cubic GaAs, Pt_i, charge +1, spin 1/2, about C1 symmetry, nucleus: As with 1 Pt at 2.36 Å and 3 Ga at 2.44 to 2.75 Å, with the most spin / DFT-HSE06 / quadrupole coupling eQVzz/h of ⁷⁵As: 92.2 MHz / field-gradient asymmetry η: 0.72 / net spin on the atom (in its Voronoi cell): 0.427 electrons / net s spin on the atom (in its PAW sphere): 0.006 electrons / net p spin on the atom (in its PAW sphere): 0.214 electrons